Task: estimate the band alignment (HSE06, as a correction to r2SCAN+rVV10) result for a LiSbO3(011) slab (Pnna) (against: InP) (remark: from the mean of two faces 1.9 eV apart; about 0.9 eV more on a face of like energy).
Answer: hole barrier height Φh from InP (HSE06, most stable facet) 2.35 eV